Simulation summary

compound & symmetry & system & functional & WF [eV] \\
\hline
Ba$_{2}$Bi$_{3}$ & Immm, No. 71 & (101)-oriented surface, terminated by Ba over 2 Bi & r²SCAN+rVV10 & 2.6 \\